c-Si, substitutional W, charge state -1, 1 unpaired electron | r2SCAN meta-GGA | displacement of W from the lattice site: 0.00 Å